Sr2Y2CP2 [P-6m2], under uniaxial strain of +1.5% in the [1-100] direction by PET-MAD-S 1.6 (machine-learned potential) -> mean atomic volume 27.3 Å³/atom
CsHgAs3O6 [R3] by DFT-r2SCAN -> CBM effective mass 1.02 m0
Ga3AlN2Sb2 [Cmm2] by DFT-PBEsol -> ρ 5.731 g/cm³, ⟨dNN⟩ 2.130 Å, cell parameter a 6.395 Å, b lattice parameter 8.039 Å, lattice constant c 5.723 Å, ⟨dNN⟩ (Sb site, 4-fold coordination) 2.725 Å
GaY5N6 [Amm2] by PET-MAD-S 1.6 (machine-learned potential) -> mean atomic volume 16.2 Å³/atom
ZnAl2SnO6 [P-3m1], +1% biaxial strain in the (0001) plane by PBE+D3(BJ) (remark: without LO-TO splitting) -> maximum zone-center phonon frequency (no LO-TO splitting) 840 cm⁻¹
CaTi2Pb2 [P4/nmm], under an applied pressure of 8 GPa by DFT-r2SCAN -> D(E) averaged from about 0.2 eV below to about 0.2 eV above EF 1.194 states/eV per atom
Ge2BiSb3Te8 [R3m], -1.5% biaxial strain in the (0001) plane by rev-vdW-DF2 -> theoretical Eg 0.18 eV
TaNb4C5 [R-3m] by PET-OMat-S (machine-learned potential) (remark: without LO-TO splitting) -> maximum zone-center phonon frequency (no LO-TO splitting) 629 cm⁻¹
SrSnO3 [R-3] by DFT-PBE (remark: doubtful) -> harmonic mean of the directional hole effective masses 2.579 m0
TiHfO4 [F-43m] by DFT-PBEsol -> static k value 4.9 [measured: TiHfO4 (phase not stated): static permittivity 34.6 (ceramic, furnace-cooled (low) form)]
Lu2Ni12P7 [P-6] by optB88-vdW -> D(E) averaged from about 0.4 eV below to about 0.4 eV above EF 0.504 states/eV per atom
tetragonal PbTiO3 [P4mm] by DFT-HSE06 -> theoretical minimum vertical band gap 3.553 eV
Cu2O [Pn-3m], +4.5% shear strain between [001] and [110] by PBE+D3(BJ) -> harmonic mean of the directional hole effective masses 0.450 m0 [measured: unstrained Cu2O (Pn-3m): hole mass 0.61 m_e]
Sn2GeSi7 [Cm], (010)-plane biaxial strain: +2% by DFT-PBE -> strain energy Es 9.100 meV atom⁻¹, direction-averaged in-plane stress σip (positive for tension) 3.080 GPa
SbGa2P2As [Imm2] by PET-OMAD-S (machine-learned potential) -> lowest q = 0 optical phonon frequency ν_opt (minus sign if imaginary) 60.98 cm⁻¹
Ti2WVO8 [Cmmm] by DFT-HSE06 (remark: not the ground state) -> largest atomic spin magnetic moment 2.028 Bohr magnetons
WMoS4 [P-3m1], (0001)-plane biaxial strain: -1% by DFT (LDA) -> strain energy Es 3.552 meV atom⁻¹, direction-averaged in-plane stress σip (positive for tension) -3.368 GPa
Ge3Si3N8 [R-3m] by RPBE -> harmonic mean of the directional hole effective masses 0.819 m0
Nb3Cr8Al [R3m] by DFT-PBE -> ΔHf -0.07 eV atom⁻¹
chalcopyrite copper aluminum selenide by DFT-PBEsol (remark: doubtful) -> direction-averaged optical dielectric constant 8.315, n_avg (long-wavelength limit, mean over directions) 2.884 [measured: electronic permittivity 6.3 (298 K, from refractive index squared), refractive index 2.6 (chalcopyrite)]
InGaAs2 [P3m1], -3% biaxial strain in the (10-10) plane by PET-OMat-S (machine-learned potential) -> mean atomic volume 25.7 Å³/atom
TaWSe3Te [P3m1] by r²SCAN+rVV10 -> D(E) averaged from about 0.2 eV below to about 0.2 eV above EF 0.471 states/eV per atom
HfMoS4, sheet, +0.75% biaxial strain in its plane by DFT-PBEsol -> vacuum work function 6.18 eV
Zn3In2S6 [P3m1], (0001)-plane biaxial strain: +1.2% by PBE+D3(BJ) -> cell parameter a 3.910 Å, lattice constant c 17.97 Å, ρ 4.315 g/cm³, ⟨dNN⟩ 2.385 Å, shortest In–X distance (X in the first shell) 2.461 Å, longest In bond length in the first coordination shell 2.679 Å [measured: unstrained Zn3In2S6 (P3m1): a = 3.87, c = 18.9 Å (X-ray diffraction); unstrained Zn3In2S6 (hexagonal): density 4.23 g/cm³]